Calculated properties

O2* → 2 O* on Me-amd-precovered Ru(0001) (3.1 Me-amd nm⁻²) (1.59 nm² cell, Me-amd: N,N'-dimethylacetamidinate) was studied in rev-vdW-DF2 (remark: not checked against measurements), where its ΔrE for separately adsorbed species equals -3.45 eV.
an O vacancy with added H near the interface of amorphous HfO2 on amorphous SiO2 (2.0 Å into the amorphous HfO2 from interface 1) was studied in DFT-HSE06 (remark: one site in one model; a metastable level; the glass itself may hold the carrier; this method missed its lab check), where its +1/0 CTL referenced to the VBM of amorphous HfO2 equals 5.15 eV.
The recoil ejection of Br from the surface of HBr/Si(100) at a coverage of 6.8 HBr per nm² (starting from the clean p(2×2) buckled-dimer surface) (topmost Br, bonded to 1 surface Si atom, initial velocity along the outward normal, 1.18 nm² supercell, T = 0 K) was studied in r²SCAN+rVV10 on r²SCAN geometries (remark: the same calculation in r2SCAN missed its lab check on differences between elements' cohesive energies), where its energy required to fully detach neutral Br without re-optimisation of any atomic positions equals 3.99 eV.
Within harmonic transition-state theory on optB88-vdW//rev-vdW-DF2, the reaction Hf(CH3O)(MeCp)2N* + H* → Hf(MeCp)2N* + CH3OH* on Hf/N-terminated HfN(100) (remark: the same calculation in rev-vdW-DF2 missed its lab check on barriers; an adsorbate's ring lies on the surface, and has nearly left its metal; a much lower path may exist) is found to have a 300 °C reverse rate constant per site at unit coverages, log10(k/s⁻¹) of 1.5.
Within r²SCAN molecular dynamics, the recoil ejection of MoS from the surface of initially clean Mo(110) surface with S at a coverage of 7.2 × 10¹⁴ cm⁻² (MoS incl. shared ligands, outward surface-normal recoil of 11.58 eV (one trajectory), 10 Mo-Mo, 1 Mo-S, 3 S-Mo surface bonds, Mo 1.72 Å below the top atom, 0.84 nm² cell, 0 K) is found to have a sum of the sphere-projected local magnetic moments on the MoS at 13.98 fs of 0.00 μB, a sum of the sphere-projected local magnetic moments on the MoS at 27.99 fs of 0.00 μB, a sum of the sphere-projected local magnetic moments on the MoS at 43.03 fs of 1.73 μB, a sum of the sphere-projected local magnetic moments on the MoS at 60.42 fs of 2.12 μB, a sum of the sphere-projected local magnetic moments on the MoS at 84.27 fs of 2.83 μB and a sum of the sphere-projected local magnetic moments on the MoS at 108.74 fs of 2.89 μB.
The complex formed by Ta substituting for Hf and Al substituting for Zr in HfZrO4 (hafnium zirconate) (#7) (ordered phase of the alloy, minimum-energy defect configuration at each q) was studied in DFT-HSE06 (remark: its two charges lie on unlike sites or axes; not checked against measurements), where its (-/2-) double acceptor level above the valence band equals 5.21 eV, its pressure coefficient of the energy separation from the VBM up to the (-1/-2) level equals 40 meV/GPa and its pressure derivative of the (-1/-2) level depth below the conduction-band minimum equals -29 meV/GPa.
Al on Y's site next to Al on Y's site in cubic Y2O3 (Ia-3) (in its lowest form at each charge) was studied in DD-r²SCAN (remark: not checked against measurements), where its Ω_rel at q = 0 equals -26.0 Å3, its minimum dE_f/dε over defect orientations for biaxial tensile strain in the (001) plane, charge state 0 equals 190 meV/%, its maximum dE_f/dε over defect orientations for biaxial tensile strain in the (001) plane, charge state 0 equals 356 meV/%, its minimum ∂E_form/∂ε over orientations, uniaxial tension along [110] with lateral relaxation, charge state 0 equals 34 meV/% and its highest slope of formation energy vs. tensile strain among defect orientations, uniaxial stress along [110], charge 0 equals 202 meV/%.
Within DFT-r2SCAN, the 11 O atoms (those within 4 Å of the defect) at an O vacancy holding one H (charge +1; as H on metal; the missing O was bonded to 1 Ga and 3 Zn; nearest metals Ga at 1.7 Å, Zn at 2.2 Å, Zn at 2.3 Å, Zn at 2.6 Å and Zn at 3.4 Å) in a-GaZnO (Ga:Zn = 1:2) (remark: not checked against measurements; a learned potential made the glass; without the cell's charged background, about 0.2 eV higher per unit of positive charge) is found to have an average initial-state O 1s BE shift vs. the same atoms in the defect-free cell of 0.22 eV.